Nb4S8Sm in No. 194 by r2SCAN meta-GGA => atomic volume 21.2 Å3/atom